LDA + Landauer transport run on Mn substituting for Al at the Σ5 (210)[001] symmetric tilt grain boundary in CsCl-type NiAl, 2.73 solute atoms per nm² (remark: the same calculation in r2SCAN missed its lab check on pure metals' clean boundaries; what a magnetic solute adds depends strongly on the functional; may not be converged) finished: solute-induced increase in specific grain boundary resistance = 0.148 fΩ m², specific resistance (resistance × area) = 0.921 fΩ m², R̄ = 48.6 %, Landauer conductance per unit area = 0.5271 ×10¹⁵ S/m²
r2SCAN + Landauer transport run on hcp Ru (10-13)[1-210] symmetrical tilt grain boundary containing Ag, Ru-site substitution, solute areal density 1.5 nm⁻² (remark: this method missed its lab check on pure metals' clean boundaries; may not be converged) finished: solute-induced increase in specific grain boundary resistance = 0.079 fΩ m², specific resistance (resistance × area) = 0.397 fΩ m², R̄ = 41.2 %, Landauer conductance per unit area = 1.036 ×10¹⁵ S/m²
r2SCAN + Landauer transport run on Ti at the Σ7 (111) twist grain boundary in fcc Cu, substituting for Cu, 2.58 solute atoms per nm² (remark: this method missed its lab check on pure metals' clean boundaries; the solute changed the boundary's structure; may not be converged) finished: solute-induced increase in specific grain boundary resistance = 0.329 fΩ m², specific resistance (resistance × area) = 0.433 fΩ m², R̄ = 32.5 %, Landauer conductance per unit area = 0.7521 ×10¹⁵ S/m²
LAK + Landauer transport run on Cu at the Σ9 (221)[1-10] symmetric tilt boundary in body-centred cubic Mo, Mo-site substitution, solute areal density 3.36 nm⁻² (remark: the same calculation in r2SCAN missed its lab check on pure metals' clean boundaries; may not be converged) finished: solute-induced increase in specific grain boundary resistance = 0.129 fΩ m², specific resistance (resistance × area) = 1.07 fΩ m², R̄ = 55.3 %, Landauer conductance per unit area = 0.5146 ×10¹⁵ S/m²
PBEsol + Landauer transport run on O at the Σ3 (112)[1-10] twin (coherent, symmetric tilt) in bcc W, interstitial, 2.71 solute atoms/nm² (remark: the same calculation in r2SCAN missed its lab check on pure metals' clean boundaries; may not be converged) finished: solute-induced increase in specific grain boundary resistance = 0.189 fΩ m², specific resistance (resistance × area) = 1.15 fΩ m², R̄ = 51.5 %, Landauer conductance per unit area = 0.4464 ×10¹⁵ S/m²
r2SCAN + Landauer transport run on W substituting for Al at the (112)[1-10] symmetric tilt grain boundary in θ-CuAl2, GB solute coverage = 1.21 atoms nm⁻² (remark: this method missed its lab check on pure metals' clean boundaries; may include another fault beside the boundary; a lower structure may exist; may not be converged) finished: solute-induced increase in specific grain boundary resistance = 0.313 fΩ m², specific resistance (resistance × area) = 0.901 fΩ m², R̄ = 47.3 %, Landauer conductance per unit area = 0.5243 ×10¹⁵ S/m²
LDA + Landauer transport run on Ni at the Σ3(112)[1-10] symmetric tilt GB in fcc Rh, Rh-site substitution, solute areal density 5.65 nm⁻² (remark: the same calculation in r2SCAN missed its lab check on pure metals' clean boundaries; the functionals differ widely on the added resistance; what a magnetic solute adds depends strongly on the functional; the functionals differ on the solute's moment; may not be converged; its magnetic state is unsure) finished: solute-induced increase in specific grain boundary resistance = -0.013 fΩ m², specific resistance (resistance × area) = 0.371 fΩ m², R̄ = 46.0 %, Landauer conductance per unit area = 1.242 ×10¹⁵ S/m²
PBEsol + SOC + Landauer transport run on H-decorated Σ3(111)/[1-10] coherent twin GB in fcc-Ir, interstitial, 3.12 solute atoms/nm² (remark: the same calculation in r2SCAN missed its lab check on pure metals' clean boundaries; the solute hardly binds there; the solute's site lies off the boundary plane; may not be converged) finished: solute-induced increase in specific grain boundary resistance = 0.013 fΩ m², specific resistance (resistance × area) = 0.150 fΩ m², R̄ = 21.4 %, Landauer conductance per unit area = 1.426 ×10¹⁵ S/m²